BLYP run on ordered In₁.₅Ga₀.₅SbN in #6 (remark: doubtful: it includes the strain energy of another functional's geometry) finished: energy of mixing from In3GaN4 and In3GaSb4 in the Pm structure = 221.1 meV/atom